Calculated properties

Compound; Space group; Case; Theory; Remark; Result
m-O2Zr; -; Be-for-Zr substitution, spin-1/2 center with charge -1 and roughly C1 symmetry; PBEsol on HSE06 geometries; this charge is never the stable one; "spin population summed over all Be atoms 0.00 electrons; spin population summed over all O atoms 1.02 electrons; spin population summed over all Zr atoms -0.02 electrons"
C; Fd-3m; Ge–Be complex (Ge_C–Be_C), q = -1, S = 1/2, approximately C_3v symmetry; DD-PBE0 on HSE06 geometries; -; "spin population summed over all Be atoms 0.21 electrons; spin population summed over all C atoms 0.53 electrons; spin population summed over all Ge atoms 0.27 electrons"
monoclinic Ga2O3; -; Li–Be complex (Li_Ga–Be_Ga), S = 1/2 center of charge 0 and roughly C1 symmetry, on one Ga site coordinated by 4 O at 1.84 Å on average and another by 4 O at 1.84 Å on average; PBEsol on HSE06 geometries; -; "spin population summed over all Be atoms 0.00 electrons; spin population summed over all Ga atoms -0.01 electrons; spin population summed over all Li atoms 0.00 electrons; spin population summed over all O atoms 1.02 electrons"